Within r²SCAN molecular dynamics, the recoil ejection of Cl from the surface of Cl/GaAs(110) at a coverage of 1.5 atoms/nm² on the initially bare surface (kick along the outward normal to the Cl atom, which has 1 Cl-Ga bond to the surface and is outermost, 1.35 nm² cell at 0 K, one trajectory after a recoil of 4.538 eV) is found to have a local magnetic moment in the atomic spheres of the Cl at 10.45 fs of 0.00 Bohr magnetons, a local magnetic moment in the atomic spheres of the Cl at 22.91 fs of 0.00 Bohr magnetons, a local magnetic moment in the atomic spheres of the Cl at 37.57 fs of 0.00 Bohr magnetons, a local magnetic moment in the atomic spheres of the Cl at 55.09 fs of 0.00 Bohr magnetons, a local magnetic moment in the atomic spheres of the Cl at 72.19 fs of 0.34 Bohr magnetons and a local magnetic moment in the atomic spheres of the Cl at 99.52 fs of 0.41 Bohr magnetons.